Computed values

r2SCAN shifted to the HSE06 gap run on NpK2F6 (#71) finished: n(0) = 1.48, ε_inf = 2.18, refractive index n (λ = 589 nm) = 1.49, static electronic birefringence = 0.027, Δn at 589 nm = 0.028, reciprocal dispersive power = 77
r2SCAN+rVV10 run on Cm2SiAt2 (#164) finished: interband imaginary permittivity ε″ at 0.5 eV = 7.8, interband imaginary permittivity ε″ at 0.75 eV = 4.9, interband imaginary permittivity ε″ at 1 eV = 5.2, interband imaginary permittivity ε″ at 1.25 eV = 7.3, interband imaginary permittivity ε″ at 1.5 eV = 5.4, interband imaginary permittivity ε″ at 2 eV = 3.6
r2SCAN+rVV10 run on ScSr2O3I (#129) finished: m* of holes parallel to the (001) plane = 0.76 m0
r2SCAN+rVV10 run on SrCuTe2Se4 (I-42m) finished: 4d-projected local density of states at the Fermi level per eV per strontium atom = 0.050, 3d-projected local density of states at the Fermi level per eV per copper atom = 0.28, 5s-projected local density of states at the Fermi level per eV per tellurium atom = 0.053, 5p-projected local density of states at the Fermi level per eV per tellurium atom = 0.72, 4p-projected local density of states at the Fermi level per eV per selenium atom = 0.34
r2SCAN meta-GGA run on Al4AuGdGe2 (#166) finished: worst-axis ρ0λ = 110 ×10⁻¹⁶ Ω m², charge-current spin polarization Pj = 19 %
r2SCAN meta-GGA run on RuMnTa6 (#139) finished: average volume per atom = 16.5 Å³/atom
r2SCAN+rVV10 run on C14H15N3O4 (#2) finished: energy above the hull (EAH) = 230 meV atom⁻¹, atomization energy per atom = 4.92 eV per atom, calculated density = 1.51 g cm⁻³
r2SCAN meta-GGA run on Rh2Fe3 (#123) finished: reflectance at a wavelength of 450 nm = 60 %, reflectance at a wavelength of 550 nm = 57 %, reflectance at a wavelength of 633 nm = 56 %, reflectance at a wavelength of 650 nm = 55 %